## PtCu₄Ga in #164, (101̄0) surface, 10.8 Å slab
AM05 results
work function: 4.62 eV

## Mg₂ScNbO₆ in #146, tin-on-niobium substitution, 1/4 substitution
DFT (PBEsol) results
net spin moment of the cell: 1 μB
largest spin moment on one atom: 0.103 μB

## W2CoPt4Cu in P4/mmm, neutral W-on-Cu antisite, 32-atom cell, from the pure elements
DFT (PBEsol) results
formation energy: -1.73 eV

## Cu₂MoCl₆ in #148, two-dimensional (2D) nanosheet, 1-layer
rev-vdW-DF2 results
work function: 5.83 eV

## CoIn₂ in #70, (100) surface, 7.7 Å slab
DFT (PBEsol) results
work function: 4.12 eV

## Ir₂CoZn in #99, (110) surface, 3.8 Å slab
DFT (PBEsol) results
mean distance to the nearest neighbour: 2.470 Å
distance between the film's outermost nuclei: 2.612 Å
shortest distance between two atoms: 2.368 Å

## Mg4ZnGa, (110) film, about 12 Å thick, with Si for the outermost Ga
r2SCAN meta-GGA results
remark: doubtful
work function: 3.88 eV

## Fe₁₃Si₂ in #12, (001) surface, 14.0 Å slab
WC results
density of states within about 0.2 eV of the Fermi level: 0.857 states/eV per atom
spin polarisation near the Fermi level: -23.95 %
largest spin moment on one atom: 2.958 μB